DFT results

cubic AsB [F-43m, No. 216], carbon substituting for arsenic, charge -1, Td symmetry, atom: the defect's C, with 4 B as neighbours by r2SCAN -> largest principal self-force constant with all other atoms frozen 18.3 eV/Å², middle eigenvalue of the on-site force-constant matrix with all other atoms held fixed 18.3 eV/Å², minimum principal value of the onsite force-constant tensor Φ$_{ii}$ (all other atoms clamped) 18.3 eV/Å²